Calculated properties

Q: What does HISS give for an O vacancy with added N near the interface of amorphous SiO2 on amorphous InGaZnO4 (2.2 Å into the amorphous InGaZnO4 from interface 2) (remark: one site in one model; a metastable level in HSE06; includes a wider rearrangement of the stack; an unsure charge correction; the same calculation in HSE06 missed its lab check)?
A: The transition level above valence band of amorphous InGaZnO4 (+1/0) is 1.74 eV.

Q: What does r²SCAN give for C_O near the a-Al$_2$O$_3$/a-InGaZnO$_4$ interface (6.9 Å into the amorphous InGaZnO4 from interface 1) (remark: one site in one model; one charge is only metastable; includes a wider rearrangement of the stack; an unsure charge correction; the same calculation in HSE06 missed its lab check)?
A: The transition level above valence band of amorphous InGaZnO4 (+6/+5) is 3.58 eV.

Task: estimate the TASK result for C on O's site with added H near the interface of amorphous HfO2 on amorphous InGaZnO4 (1.0 Å into the amorphous InGaZnO4 from interface 2) (remark: one site in one model; a metastable level in HSE06; the glass itself may hold the carrier; the same calculation in HSE06 missed its lab check).
Answer: transition level above valence band of amorphous InGaZnO4 (+2/+1) 1.65 eV and transition level above valence band of amorphous InGaZnO4 (0/-1) 1.52 eV